compound & symmetry & system & method & remark & result \\
\hline
Co4ZnAl3 & P4/mmm & - & hybrid DFT (HSE06) & - & density of states within about 0.2 eV of the Fermi energy 0.179 states/eV per atom; modulus of rigidity (Hill average) 138.4 GPa; Young's modulus (Voigt–Reuss–Hill average) 335.4 GPa; elastic stiffness constant C$_{11}$ 354.3 GPa; elastic stiffness constant C$_{12}$ 115.6 GPa; elastic stiffness constant C$_{13}$ 117.8 GPa \\
Nb-Cu-Al compound Nb$_{5}$CuAl$_{4}$ & P4/mmm, No. 123 & - & DFT (LDA) & - & density of states within about 0.2 eV of the Fermi energy 0.605 states/eV per atom \\
MgPtSn & F-43m & - & AM05 & - & density of states within about 0.2 eV of the Fermi energy 0.431 states/eV per atom; average v$_{F}$ 9.539 10⁵ m/s \\
Co-Pt-Al compound CoPtAl$_{2}$ & P2$_{1}$, No. 4 & - & DFT-PBEsol & - & density of states within about 0.2 eV of the Fermi energy 0.658 states/eV per atom; spin polarization ratio near the Fermi energy -18.40 %; maximum atom-resolved spin moment 0.564 μ_B \\
CN & P6$_{3}$mc, No. 186 & - & DFT (r2SCAN) & - & density of states within about 0.2 eV of the Fermi energy 0.412 states/eV per atom; average v$_{F}$ 5.345 10⁵ m/s; energy difference ΔE with respect to the Pnnm phase 1711 meV/atom \\
Sc2Mn4SiGeC2 & Amm2 & - & DFT (r2SCAN) & - & density of states within about 0.2 eV of the Fermi energy 0.407 states/eV per atom; spin polarization ratio near the Fermi energy -13.21 %; maximum atom-resolved spin moment 1.844 μ_B \\
VNi7 & P-6m2 & on the lattice of HfNi7 & rVV10 & doubtful: the average over energy may be far from the value at the Fermi level itself, and can even change the other way & density of states within about 0.2 eV of the Fermi energy 1.692 states/eV per atom \\
V$_{2}$WS$_{4}$Te$_{2}$ & P3m1, No. 156 & constrained to the Ta$_{2}$WS$_{4}$Te$_{2}$ lattice & rev-vdW-DF2 & - & density of states within about 0.2 eV of the Fermi energy 0.608 states/eV per atom; spin polarization ratio near the Fermi energy -46.46 %; maximum atom-resolved spin moment 0.828 μ_B \\
Co-Pd compound Co$_{5}$Pd$_{3}$ & R3m, No. 160 & spin-polarized, FM & optPBE-vdW & - & density of states within about 0.2 eV of the Fermi energy 1.129 states/eV per atom; spin polarization ratio near the Fermi energy -70.32 %; maximum atom-resolved spin moment 1.918 μ_B \\
Nb-Ta-Ir compound NbTaIr$_{6}$ & P$\bar{6}$m2, No. 187 & - & LAK & - & density of states within about 0.2 eV of the Fermi energy 0.345 states/eV per atom \\
Ba$_{2}$Cu$_{2}$PSbF$_{2}$ & P4mm, No. 99 & constrained to the Ba$_{2}$Cu$_{2}$AsSbF$_{2}$ lattice & PBEsol+U & - & density of states within about 0.2 eV of the Fermi energy 0.358 states/eV per atom \\
Ir$_{3}$Si$_{2}$ (iridium silicide) & P$\bar{3}$m1, No. 164 & - & HSE12s & - & density of states within about 0.2 eV of the Fermi energy 0.172 states/eV per atom \\